Task: estimate the PBE+D3(BJ) result for α-plumbous oxide (space group P4/nmm).
Answer: hole conductivity effective mass (directional harmonic mean) 2.960 mₑ

Q: What does rSCAN give for InY3Al2N6 (space group P3m1)?
A: The hole conductivity effective mass (directional harmonic mean) is 0.517 mₑ.

Task: estimate the DFT-LDA result for a two-dimensional (2D) nanosheet of ordered W0.25Mo0.75O3 (under an in-plane biaxial strain of -1%).
Answer: hole conductivity effective mass (directional harmonic mean) 1.175 mₑ

Task: estimate the DFT (PBE) result for InAlMgO4 (space group R3m) (strained +3% in shear between [11-20] and [0001]) (remark: doubtful).
Answer: hole conductivity effective mass (directional harmonic mean) 2.344 mₑ

Task: estimate the rev-vdW-DF2 result for GaSBr (space group Pmmn) (on the lattice of CrSBr) (remark: doubtful).
Answer: hole conductivity effective mass (directional harmonic mean) 0.613 mₑ

Task: estimate the DFT (PBE) result for ordered Rb0.75Na0.25MgF3 (space group Im-3m) (under biaxial strain of +1.5% in the (111) plane) (remark: doubtful).
Answer: hole conductivity effective mass (directional harmonic mean) 2.744 mₑ

Task: estimate the WC result for Tl3VSe4 (space group I-43m).
Answer: hole conductivity effective mass (directional harmonic mean) 1.046 mₑ

Task: estimate the GLLB-SC result for gamma-Zn3P2O8.
Answer: hole conductivity effective mass (directional harmonic mean) 2.426 mₑ

Task: estimate the DFT (PBEsol) result for InGaAl4N6 (space group P3m1) (+1.5% biaxial strain parallel to (0001), zero out-of-plane strain).
Answer: hole conductivity effective mass (directional harmonic mean) 0.764 mₑ, E_strain 6.753 meV per atom and mean in-plane stress σ_∥ (positive = tensile) 6.322 GPa

Q: What does DFT (PBEsol) give for Na2MgSe2 (space group Ibam) (uniaxial strain ε = +2.4% along [001]) (remark: doubtful)?
A: The hole conductivity effective mass (directional harmonic mean) is 0.564 mₑ.

Q: What does DFT (PBEsol) give for Sr3VMnO8 (space group R3m) (+3% biaxial strain parallel to (0001), zero out-of-plane strain)?
A: The hole conductivity effective mass (directional harmonic mean) is 3.685 mₑ, the highest spin moment of any atom is 1.589 μB, the E_strain is 11.78 meV per atom and the mean in-plane stress σ_∥ (positive = tensile) is 4.610 GPa.

Task: estimate the PBE+D3(BJ) result for ordered MoS0.25Se1.75 (space group Cm) (uniaxial strain ε = -1.6% along [010]).
Answer: hole conductivity effective mass (directional harmonic mean) 0.936 mₑ, E_strain 3.032 meV per atom and tension-positive uniaxial stress -3.073 GPa

Q: What does DFT (PBEsol) give for ordered CuIn0.5Ga0.5O2 (space group C2/m) (at 2.5 gigapascals) (remark: doubtful)?
A: The hole conductivity effective mass (directional harmonic mean) is 2.745 mₑ.

Q: What does DFT (PBE) give for ordered BaZr0.5Ti0.5O3 (space group Fm-3m) (remark: doubtful)?
A: The hole conductivity effective mass (directional harmonic mean) is 1.171 mₑ.

Q: What does MS2 give for Sc2Ti2O7 (space group Fd-3m) (at the lattice parameters of Yb2Ti2O7)?
A: The hole conductivity effective mass (directional harmonic mean) is 1.090 mₑ.

Task: estimate the DFT-LDA result for ordered CdTe0.75Se0.25 (space group P-43m).
Answer: hole conductivity effective mass (directional harmonic mean) 0.107 mₑ

Q: What does DFT (PBEsol) give for ordered Mg0.25Cd0.75S0.5Te0.5 (space group P3m1) (at the lattice parameters of MgZn3S2Te2)?
A: The hole conductivity effective mass (directional harmonic mean) is 0.218 mₑ.

Task: estimate the r2SCAN+rVV10 result for SbSBr (space group Pnma) (on the lattice of SbSI).
Answer: hole conductivity effective mass (directional harmonic mean) 1.046 mₑ

Q: What does DFT (PBE) give for cubic double perovskite lead scandium tantalum oxide (remark: doubtful)?
A: The hole conductivity effective mass (directional harmonic mean) is 0.768 mₑ.

Task: estimate the mBJ result for W2Se3Te (space group P3m1) (at 2 GPa).
Answer: hole conductivity effective mass (directional harmonic mean) 0.899 mₑ

Task: estimate the DFT (PBE) result for ordered In0.25Ga0.25Al0.5N (space group Pm) (under biaxial strain of -1% in the (001) plane).
Answer: hole conductivity effective mass (directional harmonic mean) 0.563 mₑ, E_strain 2.577 meV per atom and mean in-plane stress σ_∥ (positive = tensile) -3.313 GPa

Task: estimate the DFT (PBE) result for LiMnAsO4 (lithium manganese arsenate) (space group I-4) (uniaxial strain ε = -1.6% along [001]) (remark: doubtful).
Answer: hole conductivity effective mass (directional harmonic mean) 9.033 mₑ

Task: estimate the BLYP result for Pb3HfTi2O9 (space group Cmmm) (at 8 gigapascals).
Answer: hole conductivity effective mass (directional harmonic mean) 0.492 mₑ

Task: estimate the PBEsol+D3(BJ) result for InAl5N6 (space group Cm) (uniaxial strain ε = -0.5% along [100]).
Answer: hole conductivity effective mass (directional harmonic mean) 0.857 mₑ

Task: estimate the DFT (PBEsol) result for ordered Cd0.8Zn0.2S0.6Se0.4 (space group R3m) (under biaxial strain of +1.6% in the (0001) plane).
Answer: hole conductivity effective mass (directional harmonic mean) 0.237 mₑ, E_strain 3.282 meV per atom and mean in-plane stress σ_∥ (positive = tensile) 1.470 GPa

Q: What does DFT (PBE) give for LaAl2BO6 (space group R32)?
A: The hole conductivity effective mass (directional harmonic mean) is 1.652 mₑ.

Q: What does r2SCAN meta-GGA give for ordered AlSb0.5As0.5 (space group Pmn21)?
A: The hole conductivity effective mass (directional harmonic mean) is 0.334 mₑ.

Task: estimate the DFT (PBEsol) result for ordered Cd0.25Zn0.75Se0.5Te0.5 (space group Pm) (at 1 gigapascals) (remark: doubtful).
Answer: hole conductivity effective mass (directional harmonic mean) 0.455 mₑ

Q: What does DFT (PBE) give for ordered Sn0.25Ge0.25Si0.5O2 (space group Cmm2) (under biaxial strain of -3% in the (001) plane)?
A: The hole conductivity effective mass (directional harmonic mean) is 1.417 mₑ, the E_strain is 20.71 meV per atom and the mean in-plane stress σ_∥ (positive = tensile) is -12.30 GPa.

Task: estimate the optB88-vdW result for a two-dimensional (2D) nanosheet of SnSe2 (stannic selenide) (under an in-plane biaxial strain of +6%) (remark: doubtful).
Answer: hole conductivity effective mass (directional harmonic mean) 1.788 mₑ

Q: What does DFT (PBEsol) give for SnHf3O8 (space group P3m1) (under biaxial strain of -3% in the (10-10) plane) (remark: doubtful)?
A: The hole conductivity effective mass (directional harmonic mean) is 1.832 mₑ and the E_strain is 11.58 meV per atom.

Q: What does r2SCAN meta-GGA give for PbSrHf2O6 (space group Pmm2) (remark: doubtful)?
A: The hole conductivity effective mass (directional harmonic mean) is 1.789 mₑ.